First-principles data

At the TASK level, an In substitutional on Mg (4-fold site) in Mg2 S5 Te1 Zn4 (P3) (substituted fraction x = 1/6) shows a total magnetic moment per cell of 1 Bohr magnetons and a maximum atom-resolved spin moment of 0.248 Bohr magnetons.